* amorphous SiO2 with 4.1 OH per nm², reaction O-H* + MoO2Cl2 → O-MoO2Cl* + HCl at a full inhibitor layer of acetylacetone (enol) (bound by Hacac → C5H7O2* + H*; 0.7 per nm²), 1.45 nm² cell, gas at 10 Pa: transition-state theory on ωB97M-V//r2SCAN+rVV10 (remark: not checked against measurements; one patch of a glass that a learned potential made; the slab has a lower form; with estimated vibrations) Arrhenius activation energy of the reaction from the adsorbed state at 400 °C 0.71 eV, log10 of the first-order rate constant for reaction of the adsorbed species, in s⁻¹, at 400 °C 7.0, lg(k_rev/s⁻¹), T = 400 °C 9.1, Ea for desorption of the gaseous product (Arrhenius, 400 °C) 0.29 eV, log10 of the desorption rate constant of the gaseous product in s⁻¹ at 400 °C 12.9, log10 of the reaction probability at 400 °C -3.5
* amorphous Si3N4 surface with 4.3 NH2 nm⁻² and 4.3 NH nm⁻², reaction N-H* + MoCl5 → N-MoCl4* + HCl at a full inhibitor layer of benzoic acid (bound by PhCOOH + NH2* → C7H5O2* + NH3; 4.3 per nm²), less one molecule per cell,, cell footprint 1.16 nm², gas pressure set to 10 Pa: transition-state theory on rev-vdW-DF2//r2SCAN+rVV10 (remark: not checked against measurements; its edge-sharing tetrahedra may be unusually reactive; one patch of a glass that a learned potential made; the slab has a lower form; with estimated vibrations) Arrhenius activation energy of the reaction from the adsorbed state at 400 °C 2.04 eV, log10 of the first-order rate constant for reaction of the adsorbed species, in s⁻¹, at 400 °C -4.6, lg(k_rev/s⁻¹), T = 400 °C 9.0, log10 of the reaction probability at 400 °C -17.6
* bare (111) face of copper, reaction [C5H7O2]* + Zr(NMe2)4 → NMe2* + [C5H7O2]Zr(NMe2)3* (Zr(NMe2)4 = tetrakis(dimethylamido)zirconium) at a full inhibitor layer of acetylacetone (enol) (bound by Hacac → C5H7O2* + ½ H2; 2.7 per nm²), cell footprint 1.48 nm², gas pressure set to 10 Pa: transition-state theory on rev-vdW-DF2//r2SCAN+rVV10 (remark: not checked against measurements; from a constrained structure, not a true saddle; with estimated vibrations) Arrhenius activation energy of the reaction from the adsorbed state at 250 °C 0.46 eV, log10 of the first-order rate constant for reaction of the adsorbed species, in s⁻¹, at 250 °C 4.8, log₁₀ of the forward reaction rate per surface site (s⁻¹) at 250 °C, back reaction ignored -5.3
* bare (110) face of tungsten, reaction butanal → C4H7O* + H* (by C-H scission), cell footprint 1.13 nm², gas pressure set to 10 Pa: transition-state theory on rev-vdW-DF2//r2SCAN+rVV10 (remark: this method missed its lab check on sticking probabilities) Arrhenius activation energy of the reaction from the adsorbed state at 250 °C 0.24 eV, log10 of the first-order rate constant for reaction of the adsorbed species, in s⁻¹, at 250 °C 10.9, lg(k_rev/s⁻¹), T = 250 °C 6.9, log10 of the reaction probability at 250 °C 0.0
* bare (110) face of molybdenum, reaction Ru(tmm)(CO)3 → C7H5O3Ru* + H* (by C-H scission; Ru(tmm)(CO)3 = tricarbonyl(trimethylenemethane)ruthenium) at a full inhibitor layer of butanal (bound by butanal → C4H7O* + ½ H2; 5.9 per nm²), less one molecule per cell,, cell footprint 1.54 nm², gas pressure set to 10 Pa: transition-state theory on rev-vdW-DF2//r2SCAN+rVV10 (remark: not checked against measurements; an unconfirmed saddle; the inhibitors move aside, over an unknown barrier; with estimated vibrations) Arrhenius activation energy of the reaction from the adsorbed state at 250 °C 1.90 eV, log10 of the first-order rate constant for reaction of the adsorbed species, in s⁻¹, at 250 °C -7.7, lg(k_rev/s⁻¹), T = 250 °C -5.6, log10 of the reaction probability at 250 °C -23.6
* clean TiN(100), reaction [C2H6N]* + Ru(dmbd)(CO)3 → [C2H6N]Ru(dmbd)(CO)2* + CO (Ru(dmbd)(CO)3 = tricarbonyl(2,3-dimethylbutadiene)ruthenium) at a full inhibitor layer of bis(dimethylamino)dimethylsilane (bound by SiMe2(NMe2)2 → SiC4H12N* + C2H6N*; 1.1 per nm²), cell footprint 1.78 nm², gas pressure set to 10 Pa: transition-state theory on r2SCAN+rVV10 (remark: not checked against measurements; from a constrained structure, not a true saddle; its electronic state is in doubt; with estimated vibrations) Arrhenius activation energy of the reaction from the adsorbed state at 250 °C 2.19 eV, log10 of the prefactor of the reaction from the adsorbed state in s⁻¹ at 250 °C 13.1, log10 of the first-order rate constant for reaction of the adsorbed species, in s⁻¹, at 250 °C -8.0, lg(k_rev/s⁻¹), T = 250 °C 7.4, log10 of the reaction probability at 250 °C -18.1
* amorphous Al2O3 with 7.2 OH/nm², reaction B2H6 → B2H6* (in which its B-H bond parts), cell footprint 1.11 nm², gas pressure set to 10 Pa: transition-state theory on r2SCAN+rVV10 (remark: this method missed its lab check on sticking probabilities; includes a surface proton's move; one patch of a glass that a learned potential made; the slab has a lower form; with estimated vibrations) Arrhenius activation energy of the reaction from the adsorbed state at 250 °C 0.42 eV, log10 of the prefactor of the reaction from the adsorbed state in s⁻¹ at 250 °C 11.9, log10 of the first-order rate constant for reaction of the adsorbed species, in s⁻¹, at 250 °C 7.9, log₁₀ of the forward reaction rate per surface site (s⁻¹) at 250 °C, back reaction ignored 1.3
* wurtzite CoO(0001) with 5.7 bridging OH per nm² (a model of cobalt's native oxide), reaction Mo(CO)6 → Mo(CO)5* + CO, 1.40 nm² cell, gas at 10 Pa: transition-state theory on HSE06-D3(BJ)//r2SCAN+rVV10 (remark: r2SCAN+rVV10 missed its lab check on sticking probabilities) Arrhenius activation energy of the reaction from the adsorbed state at 250 °C 1.39 eV, log10 of the first-order rate constant for reaction of the adsorbed species, in s⁻¹, at 250 °C -1.6, lg(k_rev/s⁻¹), T = 250 °C 9.7, log10 of the reaction probability at 250 °C -12.9
* bare (0001) face of ruthenium, reaction C4H7O* + H2O → butanal + OH* at a full inhibitor layer of butanal (bound by butanal → C4H7O* + ½ H2; 3.8 per nm²), cell footprint 1.57 nm², gas pressure set to 10 Pa: transition-state theory on r2SCAN+rVV10 (remark: this method missed its lab check on layers' densities and losses; includes a rearrangement of the surface) Arrhenius activation energy of the reaction from the adsorbed state at 250 °C 0.46 eV, log10 of the prefactor of the reaction from the adsorbed state in s⁻¹ at 250 °C 12.7, log10 of the first-order rate constant for reaction of the adsorbed species, in s⁻¹, at 250 °C 8.2
* amorphous HfO2 with 6.7 OH/nm², reaction O-H* + HfCp2Cl2 → O-Hf(C5H5)Cl2* + CpH (HfCp2Cl2 = dichlorobis(cyclopentadienyl)hafnium) at a full inhibitor layer of acetic acid (bound by AcOH + OH* → C2H3O2* + H2O; 6.7 per nm²), less one molecule per cell,, cell footprint 1.19 nm², gas pressure set to 10 Pa: transition-state theory on r2SCAN+rVV10 (remark: not checked against measurements; a surface atom is drawn up, over an unknown barrier; from a constrained structure, not a true saddle; one patch of a glass that a learned potential made; the true top may be higher; with estimated vibrations) Arrhenius activation energy of the reaction from the adsorbed state at 250 °C 1.50 eV, log10 of the prefactor of the reaction from the adsorbed state in s⁻¹ at 250 °C 11.6, log10 of the first-order rate constant for reaction of the adsorbed species, in s⁻¹, at 250 °C -2.8, lg(k_rev/s⁻¹), T = 250 °C -2.9, log10 of the reaction probability at 250 °C -14.2
* bare cubic TaN(100), distorted, reaction H2 → H* + H* (on the surface's metal atoms), cell footprint 1.54 nm², gas pressure set to 10 Pa: transition-state theory on r2SCAN+rVV10 (remark: this method missed its lab check on barriers; a structure isn't fully relaxed; the ideal slab's distortion is peculiar to this cell) Arrhenius activation energy of the reaction from the adsorbed state at 250 °C 0.23 eV, log10 of the prefactor of the reaction from the adsorbed state in s⁻¹ at 250 °C 12.2, log10 of the first-order rate constant for reaction of the adsorbed species, in s⁻¹, at 250 °C 10.0, lg(k_rev/s⁻¹), T = 250 °C 1.2, log10 of the reaction probability at 250 °C -3.5
* amorphous Ta2O5 with 4.7 OH/nm², reaction O-H* + HfCl4 → O-HfCl3* + HCl at a full inhibitor layer of trimethoxy(propyl)silane (bound by Si(nPr)(OMe)3 + H* → SiC5H13O2* + CH4O; 1.6 per nm²), cell footprint 1.27 nm², gas pressure set to 10 Pa: transition-state theory on r2SCAN+rVV10 (remark: not checked against measurements; one patch of a glass that a learned potential made; the slab has a lower form; with estimated vibrations) Arrhenius activation energy of the reaction from the adsorbed state at 250 °C 0.65 eV, log10 of the prefactor of the reaction from the adsorbed state in s⁻¹ at 250 °C 13.1, log10 of the first-order rate constant for reaction of the adsorbed species, in s⁻¹, at 250 °C 6.9, lg(k_rev/s⁻¹), T = 250 °C 10.2, Ea for desorption of the gaseous product (Arrhenius, 250 °C) 0.34 eV, lg(A/s⁻¹), desorption of the gaseous product, T = 250 °C 15.5
* clean NiAl(110), reaction [C6H6N]* + HfCl4 → Cl* + [C6H6N]HfCl3 at a full inhibitor layer of aniline (bound by aniline → C6H6N* + ½ H2; 4.3 per nm²), less one molecule per cell,, cell footprint 0.92 nm², gas pressure set to 10 Pa: transition-state theory on rev-vdW-DF2//r2SCAN+rVV10 (remark: not checked against measurements; from a constrained structure, not a true saddle; with estimated vibrations) Arrhenius activation energy of the reaction from the adsorbed state at 250 °C 0.50 eV, log10 of the first-order rate constant for reaction of the adsorbed species, in s⁻¹, at 250 °C 8.3, lg(k_rev/s⁻¹), T = 250 °C 5.6, log10 of the reaction probability at 250 °C -4.0